Relaxed structures from a DFT study of a neutral Sb atom on As's site in clean InAs(001)-β2(2×4)

They can include metastable forms and reference structures, such as a clean host or a free molecule. Learned potentials proposed many of the starting structures, and made any amorphous part.

A slab (As87H24In76Sb), relaxed in r2SCAN+rVV10 with the first 56 atoms held:
188
Lattice="17.2042 0 0 0 17.2042 0 0 0 27.5" pbc="T T F"
H 0.987 0 6
H 3.314 0 6
H 7.615 0 6
H 9.589 0 6
H 11.916 0 6
H 16.217 0 6
H 3.314 4.301 6
H 5.288 4.301 6
H 7.615 4.301 6
H 11.916 4.301 6
H 13.89 4.301 6
H 16.217 4.301 6
H 0.987 8.602 6
H 3.314 8.602 6
H 7.615 8.602 6
H 9.589 8.602 6
H 11.916 8.602 6
H 16.217 8.602 6
H 3.314 12.903 6
H 5.288 12.903 6
H 7.615 12.903 6
H 11.916 12.903 6
H 13.89 12.903 6
H 16.217 12.903 6
As 2.15 0 6.994
As 6.452 0 6.994
As 10.753 0 6.994
As 15.054 0 6.994
As 2.15 4.301 6.994
As 6.452 4.301 6.994
As 10.753 4.301 6.994
As 15.054 4.301 6.994
As 2.15 8.602 6.994
As 6.452 8.602 6.994
As 10.753 8.602 6.994
As 15.054 8.602 6.994
As 2.15 12.903 6.994
As 6.452 12.903 6.994
As 10.753 12.903 6.994
As 15.054 12.903 6.994
In 2.15 2.15 8.514
In 6.452 2.15 8.514
In 10.753 2.15 8.514
In 15.054 2.15 8.514
In 2.15 6.452 8.514
In 6.452 6.452 8.514
In 10.753 6.452 8.514
In 15.054 6.452 8.514
In 2.15 10.753 8.514
In 6.452 10.753 8.514
In 10.753 10.753 8.514
In 15.054 10.753 8.514
In 2.15 15.054 8.514
In 6.452 15.054 8.514
In 10.753 15.054 8.514
In 15.054 15.054 8.514
As 12.927 2.098 10.047
As 0.022 2.171 10.047
As 0.03 6.407 10.021
As 8.621 6.42 10.028
As 4.325 6.505 10.029
As 12.916 6.49 10.02
As 12.918 10.717 10.034
As 0.029 10.79 10.036
As 0.023 15.029 10.032
As 8.622 15.022 10.029
As 4.325 15.105 10.028
As 12.924 15.111 10.031
As 4.318 2.103 10.052
As 8.632 2.177 10.054
As 4.319 10.702 10.053
As 8.631 10.777 10.053
In 4.353 4.319 11.502
In 12.97 4.304 11.499
In 0.151 8.592 11.498
In 8.657 8.583 11.546
In 4.354 12.919 11.5
In 12.969 12.919 11.497
In 8.678 17.186 11.546
In 0.122 4.3 11.586
In 8.739 4.315 11.59
In 4.437 8.587 11.632
In 12.941 8.596 11.588
In 0.122 12.914 11.584
In 8.737 12.916 11.588
In 0.06 17.194 11.556
In 4.417 17.19 11.629
In 13.034 17.198 11.638
As 6.522 4.297 13.013
As 15.124 4.292 13.028
As 6.522 12.9 13.012
As 15.124 12.974 13.023
As 2.251 4.344 13.092
As 10.885 4.342 13.092
As 2.253 8.554 13.11
As 6.569 8.598 13.147
As 10.791 8.552 13.112
As 2.252 12.955 13.089
As 10.883 12.953 13.089
As 2.221 17.158 13.105
As 6.568 17.2 13.133
As 10.829 17.157 13.104
Sb 15.173 8.571 13.211
As 15.17 17.175 13.162
In 2.275 2.163 14.539
In 10.801 2.162 14.538
In 2.277 10.773 14.531
In 10.797 10.772 14.531
In 6.537 2.192 14.592
In 15.139 2.186 14.582
In 6.538 6.396 14.593
In 6.536 10.799 14.597
In 6.538 15.003 14.588
In 2.148 6.426 14.716
In 10.929 6.424 14.716
In 15.137 10.94 14.666
In 2.151 15.037 14.715
In 10.928 15.036 14.715
In 15.141 15.012 14.682
In 15.139 6.258 14.771
As 0.139 2.218 16.023
As 12.937 2.198 16.025
As 4.391 2.217 16.103
As 8.686 2.228 16.101
As 4.384 6.371 16.117
As 8.693 6.36 16.116
As 0.164 10.849 16.051
As 4.388 10.823 16.103
As 8.687 10.835 16.102
As 12.91 10.829 16.053
As 4.386 14.977 16.115
As 8.692 14.966 16.113
As 0.014 15.017 16.321
As 13.064 15.02 16.321
As 0.034 6.388 16.36
As 13.043 6.391 16.361
In 8.722 -0.002 17.475
In 4.356 8.601 17.485
In 8.724 8.601 17.469
In 4.357 17.202 17.491
In 13.28 0.143 17.612
In 17.007 0.151 17.598
In 13.289 8.75 17.605
In 16.998 8.758 17.591
In 13.164 4.132 17.809
In 17.12 4.138 17.82
In 4.452 4.29 17.76
In 8.631 4.29 17.769
In 13.163 12.773 17.806
In 17.121 12.78 17.816
In 4.451 12.898 17.76
In 8.631 12.898 17.768
As 2.121 0.01 18.943
As 6.544 -0.001 18.904
As 10.953 0.01 18.937
As 2.115 8.611 18.931
As 6.544 8.601 18.897
As 10.958 8.612 18.927
As 15.148 0.86 19.346
As 2.254 4.274 19.309
As 10.833 4.275 19.311
As 15.147 9.488 19.341
As 2.252 12.895 19.309
As 10.833 12.895 19.311
As 15.139 3.353 19.419
As 6.539 4.285 19.442
As 15.139 11.985 19.408
As 6.539 12.891 19.441
In 2.891 6.603 20.405
In 10.188 6.604 20.404
In 2.901 10.588 20.439
In 10.177 10.588 20.438
In 2.897 15.211 20.421
In 10.182 15.21 20.419
In 2.911 1.982 20.454
In 10.17 1.982 20.453
In 6.542 1.878 20.744
In 6.542 6.702 20.718
In 6.541 10.481 20.736
In 6.542 15.304 20.726
As 4.456 7.34 22.327
As 8.626 7.342 22.328
As 4.462 9.822 22.348
As 8.619 9.824 22.35
As 4.462 15.947 22.341
As 8.621 15.944 22.344
As 4.47 1.224 22.366
As 8.614 1.221 22.366

A slab (As87H24In76Sb), relaxed in r2SCAN+rVV10 with the first 56 atoms held:
188
Lattice="17.2042 0 0 0 17.2042 0 0 0 27.5" pbc="T T F"
H 0.987 0 6
H 3.314 0 6
H 7.615 0 6
H 9.589 0 6
H 11.916 0 6
H 16.217 0 6
H 3.314 4.301 6
H 5.288 4.301 6
H 7.615 4.301 6
H 11.916 4.301 6
H 13.89 4.301 6
H 16.217 4.301 6
H 0.987 8.602 6
H 3.314 8.602 6
H 7.615 8.602 6
H 9.589 8.602 6
H 11.916 8.602 6
H 16.217 8.602 6
H 3.314 12.903 6
H 5.288 12.903 6
H 7.615 12.903 6
H 11.916 12.903 6
H 13.89 12.903 6
H 16.217 12.903 6
As 2.15 0 6.994
As 6.452 0 6.994
As 10.753 0 6.994
As 15.054 0 6.994
As 2.15 4.301 6.994
As 6.452 4.301 6.994
As 10.753 4.301 6.994
As 15.054 4.301 6.994
As 2.15 8.602 6.994
As 6.452 8.602 6.994
As 10.753 8.602 6.994
As 15.054 8.602 6.994
As 2.15 12.903 6.994
As 6.452 12.903 6.994
As 10.753 12.903 6.994
As 15.054 12.903 6.994
In 2.15 2.15 8.514
In 6.452 2.15 8.514
In 10.753 2.15 8.514
In 15.054 2.15 8.514
In 2.15 6.452 8.514
In 6.452 6.452 8.514
In 10.753 6.452 8.514
In 15.054 6.452 8.514
In 2.15 10.753 8.514
In 6.452 10.753 8.514
In 10.753 10.753 8.514
In 15.054 10.753 8.514
In 2.15 15.054 8.514
In 6.452 15.054 8.514
In 10.753 15.054 8.514
In 15.054 15.054 8.514
As 12.916 2.072 10.03
As 0.032 2.154 10.035
As 0.032 6.443 10.021
As 8.622 6.417 10.029
As 4.326 6.5 10.029
As 12.914 6.535 10.015
As 12.927 10.7 10.047
As 0.022 10.772 10.048
As 0.023 15.027 10.033
As 8.622 15.021 10.029
As 4.325 15.104 10.028
As 12.924 15.11 10.032
As 4.319 2.105 10.053
As 8.631 2.179 10.053
As 4.318 10.705 10.053
As 8.632 10.778 10.054
In 12.862 4.31 11.412
In 0.231 4.305 11.516
In 4.376 4.318 11.507
In 8.677 8.581 11.544
In 4.352 12.919 11.504
In 12.972 12.912 11.489
In 8.676 17.187 11.542
In 8.719 4.315 11.596
In 0.062 8.597 11.568
In 4.419 8.585 11.628
In 0.12 12.907 11.577
In 8.741 12.916 11.591
In 0.062 17.188 11.566
In 4.42 17.19 11.626
In 13.033 17.19 11.649
In 13.034 8.603 11.651
As 6.523 4.296 13.029
Sb 15.119 4.333 13.025
As 6.523 12.899 13.012
As 15.125 12.933 13.017
As 10.856 4.348 13.094
As 2.29 4.35 13.102
As 2.224 8.559 13.109
As 6.569 8.597 13.135
As 10.826 8.558 13.108
As 2.248 12.95 13.09
As 10.889 12.948 13.089
As 2.226 17.154 13.106
As 6.568 17.2 13.134
As 10.825 17.153 13.105
As 15.17 8.607 13.176
As 15.17 17.139 13.172
In 2.279 2.16 14.535
In 10.8 2.161 14.532
In 2.277 10.772 14.54
In 10.801 10.77 14.539
In 6.538 2.187 14.601
In 6.539 6.405 14.596
In 6.538 10.795 14.592
In 15.14 10.834 14.58
In 6.539 15.002 14.588
In 15.139 2.105 14.66
In 2.149 6.44 14.72
In 10.933 6.437 14.716
In 2.153 15.032 14.715
In 10.927 15.031 14.715
In 15.141 14.967 14.681
In 15.141 6.49 14.765
As 0.162 2.196 16.049
As 0.139 10.825 16.022
As 12.938 10.804 16.024
As 4.39 2.215 16.107
As 8.69 2.228 16.103
As 12.914 2.174 16.053
As 4.386 6.376 16.121
As 8.696 6.365 16.117
As 4.392 10.823 16.104
As 8.686 10.834 16.101
As 4.387 14.974 16.116
As 8.692 14.964 16.114
As 0.015 15.013 16.319
As 13.065 15.015 16.32
As 0.034 6.434 16.359
As 13.045 6.438 16.361
In 4.359 8.604 17.492
In 8.724 8.604 17.475
In 4.357 17.199 17.492
In 8.725 17.2 17.475
In 13.273 0.128 17.637
In 17.016 0.136 17.623
In 13.275 8.769 17.639
In 17.014 8.776 17.625
In 13.18 4.15 17.782
In 17.105 4.156 17.793
In 4.452 4.293 17.761
In 8.633 4.293 17.768
In 13.176 12.759 17.78
In 17.109 12.766 17.79
In 4.453 12.896 17.762
In 8.631 12.896 17.77
As 2.129 8.624 18.95
As 6.546 8.604 18.904
As 10.947 8.625 18.946
As 6.545 17.201 18.903
As 10.947 17.202 18.947
As 2.128 -0.001 18.952
As 2.244 4.283 19.298
As 10.844 4.284 19.3
As 2.247 12.887 19.301
As 10.84 12.886 19.303
As 15.149 0.871 19.352
As 15.14 3.368 19.406
As 6.541 4.287 19.443
As 15.148 9.5 19.36
As 15.14 11.996 19.406
As 6.541 12.889 19.445
In 2.905 1.989 20.446
In 10.178 1.988 20.446
In 2.893 6.602 20.411
In 10.188 6.603 20.409
In 2.9 15.197 20.425
In 10.18 15.197 20.423
In 2.912 10.598 20.456
In 10.168 10.599 20.456
In 6.543 1.878 20.742
In 6.543 6.703 20.723
In 6.542 10.481 20.745
In 6.543 15.305 20.728
As 4.458 7.34 22.334
As 8.627 7.341 22.336
As 4.463 15.948 22.342
As 8.622 15.945 22.346
As 4.466 1.226 22.358
As 8.619 1.223 22.359
As 4.469 9.821 22.363
As 8.615 9.823 22.367
